First-principles data

r2SCAN run on tetragonal SrCrMnP₂ [I4̄m2] (remark: metallic, and in good metals electrons carry most of the heat) finished: ratio of bulk modulus to shear modulus = 1.66, longitudinal sound velocity v_L = 4.90 km/s, shear sound velocity = 2.83 km/s, Debye velocity = 3.15 km/s, Debye temperature (Θ_D) = 349 K, minimum lattice contribution to the thermal conductivity = 0.82 W/mK
r2SCAN run on CuWO4 [P-1] finished: ratio of bulk modulus to shear modulus = 2.69, longitudinal sound velocity v_L = 4.31 km/s, shear sound velocity = 2.15 km/s, Debye velocity = 2.41 km/s, Debye temperature (Θ_D) = 296 K, minimum lattice contribution to the thermal conductivity = 0.82 W/mK
r2SCAN run on rhombohedral LiGaGeO₄ [R3̄] finished: ratio of bulk modulus to shear modulus = 2.34, longitudinal sound velocity v_L = 5.64 km/s, shear sound velocity = 2.94 km/s, Debye velocity = 3.29 km/s, Debye temperature (Θ_D) = 423 K, minimum lattice contribution to the thermal conductivity = 1.2 W/mK
r2SCAN run on tetragonal CaPdP [I4₁md] (remark: metallic, and in good metals electrons carry most of the heat) finished: ratio of bulk modulus to shear modulus = 2.54, longitudinal sound velocity v_L = 5.31 km/s, shear sound velocity = 2.70 km/s, Debye velocity = 3.02 km/s, Debye temperature (Θ_D) = 334 K, minimum lattice contribution to the thermal conductivity = 0.82 W/mK
r2SCAN run on LaCuTeS [P21/c] finished: ratio of bulk modulus to shear modulus = 1.89, longitudinal sound velocity v_L = 4.19 km/s, shear sound velocity = 2.33 km/s, Debye velocity = 2.60 km/s, Debye temperature (Θ_D) = 269 K, minimum lattice contribution to the thermal conductivity = 0.60 W/mK
r²SCAN+rVV10 run on rhombohedral Y₃Ag₃HfTe₈ [R3̄m] finished: ratio of bulk modulus to shear modulus = 2.88, longitudinal sound velocity v_L = 3.25 km/s, shear sound velocity = 1.58 km/s, Debye velocity = 1.78 km/s, Debye temperature (Θ_D) = 170 K, minimum lattice contribution to the thermal conductivity = 0.37 W/mK
r²SCAN+U run on orthorhombic FeGaO₃ finished: ratio of bulk modulus to shear modulus = 2.51, longitudinal sound velocity v_L = 7.31 km/s, shear sound velocity = 3.73 km/s, Debye velocity = 4.18 km/s, Debye temperature (Θ_D) = 569 K, minimum lattice contribution to the thermal conductivity = 1.7 W/mK
r2SCAN run on LaMg2In2 [I4/mmm] (remark: metallic, and in good metals electrons carry most of the heat) finished: ratio of bulk modulus to shear modulus = 1.48, longitudinal sound velocity v_L = 4.34 km/s, shear sound velocity = 2.59 km/s, Debye velocity = 2.86 km/s, Debye temperature (Θ_D) = 285 K, minimum lattice contribution to the thermal conductivity = 0.59 W/mK
r2SCAN run on face-centered cubic Pa (remark: metallic, and in good metals electrons carry most of the heat) finished: ratio of bulk modulus to shear modulus = 2.90, longitudinal sound velocity v_L = 3.07 km/s, shear sound velocity = 1.49 km/s, Debye velocity = 1.67 km/s, Debye temperature (Θ_D) = 170 K, minimum lattice contribution to the thermal conductivity = 0.39 W/mK; vs expt.: Pa (I4/mmm): Debye temperature 185 K (calorimetric, limit T to 0 K)
r²SCAN+rVV10 run on rhombohedral CsK₂Au₃Bi₂ [R3̄m] finished: ratio of bulk modulus to shear modulus = 1.93, longitudinal sound velocity v_L = 2.19 km/s, shear sound velocity = 1.21 km/s, Debye velocity = 1.35 km/s, Debye temperature (Θ_D) = 127 K, minimum lattice contribution to the thermal conductivity = 0.26 W/mK
r2SCAN run on hexagonal Hf₆CoAs₂ [P6̄2m] (remark: metallic, and in good metals electrons carry most of the heat) finished: ratio of bulk modulus to shear modulus = 1.66, longitudinal sound velocity v_L = 4.56 km/s, shear sound velocity = 2.63 km/s, Debye velocity = 2.92 km/s, Debye temperature (Θ_D) = 328 K, minimum lattice contribution to the thermal conductivity = 0.78 W/mK
r²SCAN+U run on orthorhombic Bi₂CoSbO₈ [Cmmm] (remark: metallic, and in good metals electrons carry most of the heat) finished: ratio of bulk modulus to shear modulus = 2.30, longitudinal sound velocity v_L = 5.74 km/s, shear sound velocity = 3.01 km/s, Debye velocity = 3.37 km/s, Debye temperature (Θ_D) = 428 K, minimum lattice contribution to the thermal conductivity = 1.2 W/mK
r2SCAN run on tetragonal Pt₈Ga₂As [P4/mmm] (remark: metallic, and in good metals electrons carry most of the heat) finished: ratio of bulk modulus to shear modulus = 2.99, longitudinal sound velocity v_L = 4.33 km/s, shear sound velocity = 2.08 km/s, Debye velocity = 2.34 km/s, Debye temperature (Θ_D) = 280 K, minimum lattice contribution to the thermal conductivity = 0.76 W/mK
r2SCAN run on BaSrSn [F-43m] finished: ratio of bulk modulus to shear modulus = 1.80, longitudinal sound velocity v_L = 3.19 km/s, shear sound velocity = 1.80 km/s, Debye velocity = 2.00 km/s, Debye temperature (Θ_D) = 166 K, minimum lattice contribution to the thermal conductivity = 0.29 W/mK
r2SCAN run on AgAu5Zn4 [P4/mmm] (remark: metallic, and in good metals electrons carry most of the heat) finished: ratio of bulk modulus to shear modulus = 6.39, longitudinal sound velocity v_L = 3.38 km/s, shear sound velocity = 1.22 km/s, Debye velocity = 1.38 km/s, Debye temperature (Θ_D) = 163 K, minimum lattice contribution to the thermal conductivity = 0.51 W/mK
r2SCAN run on tetragonal Sr₂AgAu₄Al₃ [P4̄m2] (remark: metallic, and in good metals electrons carry most of the heat) finished: ratio of bulk modulus to shear modulus = 4.66, longitudinal sound velocity v_L = 3.38 km/s, shear sound velocity = 1.38 km/s, Debye velocity = 1.56 km/s, Debye temperature (Θ_D) = 167 K, minimum lattice contribution to the thermal conductivity = 0.44 W/mK
r2SCAN run on La3Mg3Al8 [Immm] (remark: metallic, and in good metals electrons carry most of the heat) finished: ratio of bulk modulus to shear modulus = 1.48, longitudinal sound velocity v_L = 5.69 km/s, shear sound velocity = 3.39 km/s, Debye velocity = 3.76 km/s, Debye temperature (Θ_D) = 396 K, minimum lattice contribution to the thermal conductivity = 0.87 W/mK
r2SCAN run on ScNi4Ir [F-43m] (remark: metallic, and in good metals electrons carry most of the heat) finished: ratio of bulk modulus to shear modulus = 2.07, longitudinal sound velocity v_L = 5.65 km/s, shear sound velocity = 3.06 km/s, Debye velocity = 3.41 km/s, Debye temperature (Θ_D) = 439 K, minimum lattice contribution to the thermal conductivity = 1.2 W/mK
r2SCAN run on hexagonal CaBi₄Si₃O₁₃ [P6₃] finished: ratio of bulk modulus to shear modulus = 1.80, longitudinal sound velocity v_L = 4.60 km/s, shear sound velocity = 2.60 km/s, Debye velocity = 2.89 km/s, Debye temperature (Θ_D) = 361 K, minimum lattice contribution to the thermal conductivity = 0.96 W/mK
r2SCAN run on cubic VCoRhGa [F4̄3m] (remark: metallic, and in good metals electrons carry most of the heat) finished: ratio of bulk modulus to shear modulus = 2.66, longitudinal sound velocity v_L = 5.92 km/s, shear sound velocity = 2.96 km/s, Debye velocity = 3.32 km/s, Debye temperature (Θ_D) = 422 K, minimum lattice contribution to the thermal conductivity = 1.2 W/mK
r2SCAN run on monoclinic Sr₂Mg₂Ag [C2/c] (remark: metallic, and in good metals electrons carry most of the heat) finished: ratio of bulk modulus to shear modulus = 2.35, longitudinal sound velocity v_L = 3.45 km/s, shear sound velocity = 1.80 km/s, Debye velocity = 2.01 km/s, Debye temperature (Θ_D) = 189 K, minimum lattice contribution to the thermal conductivity = 0.39 W/mK
r²SCAN+U run on tetragonal Li₃UO₄ [I4/mmm] finished: ratio of bulk modulus to shear modulus = 1.50, longitudinal sound velocity v_L = 5.53 km/s, shear sound velocity = 3.29 km/s, Debye velocity = 3.64 km/s, Debye temperature (Θ_D) = 496 K, minimum lattice contribution to the thermal conductivity = 1.4 W/mK
r2SCAN run on cubic Laves phase PrMg₂ (remark: metallic, and in good metals electrons carry most of the heat) finished: ratio of bulk modulus to shear modulus = 1.91, longitudinal sound velocity v_L = 4.21 km/s, shear sound velocity = 2.34 km/s, Debye velocity = 2.60 km/s, Debye temperature (Θ_D) = 256 K, minimum lattice contribution to the thermal conductivity = 0.54 W/mK
r2SCAN run on wolframite-type MgWO₄ finished: ratio of bulk modulus to shear modulus = 2.23, longitudinal sound velocity v_L = 5.89 km/s, shear sound velocity = 3.12 km/s, Debye velocity = 3.49 km/s, Debye temperature (Θ_D) = 468 K, minimum lattice contribution to the thermal conductivity = 1.4 W/mK
r2SCAN run on tetragonal Y₂Co₃IrP₄ [P4̄m2] (remark: metallic, and in good metals electrons carry most of the heat) finished: ratio of bulk modulus to shear modulus = 1.80, longitudinal sound velocity v_L = 6.16 km/s, shear sound velocity = 3.48 km/s, Debye velocity = 3.87 km/s, Debye temperature (Θ_D) = 476 K, minimum lattice contribution to the thermal conductivity = 1.2 W/mK
r2SCAN run on trigonal Rb₃NaW₂O₈ [P3̄m1] finished: ratio of bulk modulus to shear modulus = 1.79, longitudinal sound velocity v_L = 3.20 km/s, shear sound velocity = 1.81 km/s, Debye velocity = 2.01 km/s, Debye temperature (Θ_D) = 227 K, minimum lattice contribution to the thermal conductivity = 0.54 W/mK
r2SCAN run on monoclinic NaAl(PO₄)F [C2/c] finished: ratio of bulk modulus to shear modulus = 1.57, longitudinal sound velocity v_L = 8.15 km/s, shear sound velocity = 4.79 km/s, Debye velocity = 5.31 km/s, Debye temperature (Θ_D) = 727 K, minimum lattice contribution to the thermal conductivity = 2.1 W/mK
r2SCAN run on triclinic Ag₅Au₃S₄ [P1] finished: ratio of bulk modulus to shear modulus = 4.32, longitudinal sound velocity v_L = 2.26 km/s, shear sound velocity = 0.95 km/s, Debye velocity = 1.08 km/s, Debye temperature (Θ_D) = 113 K, minimum lattice contribution to the thermal conductivity = 0.29 W/mK
r2SCAN run on La3Ag2Al [P4/mmm] (remark: metallic, and in good metals electrons carry most of the heat) finished: ratio of bulk modulus to shear modulus = 2.59, longitudinal sound velocity v_L = 3.48 km/s, shear sound velocity = 1.76 km/s, Debye velocity = 1.97 km/s, Debye temperature (Θ_D) = 194 K, minimum lattice contribution to the thermal conductivity = 0.42 W/mK
r2SCAN run on triclinic Na₇Al₃O₈ [P1̄] finished: ratio of bulk modulus to shear modulus = 1.72, longitudinal sound velocity v_L = 6.69 km/s, shear sound velocity = 3.83 km/s, Debye velocity = 4.25 km/s, Debye temperature (Θ_D) = 543 K, minimum lattice contribution to the thermal conductivity = 1.5 W/mK
r2SCAN run on tetragonal Ti₅Ni₄P₄ [I4/m] (remark: metallic, and in good metals electrons carry most of the heat) finished: ratio of bulk modulus to shear modulus = 1.77, longitudinal sound velocity v_L = 7.56 km/s, shear sound velocity = 4.29 km/s, Debye velocity = 4.77 km/s, Debye temperature (Θ_D) = 609 K, minimum lattice contribution to the thermal conductivity = 1.6 W/mK
r2SCAN run on rhombohedral TlBS₂ [R3̄m] finished: ratio of bulk modulus to shear modulus = 1.88, longitudinal sound velocity v_L = 2.63 km/s, shear sound velocity = 1.47 km/s, Debye velocity = 1.63 km/s, Debye temperature (Θ_D) = 175 K, minimum lattice contribution to the thermal conductivity = 0.40 W/mK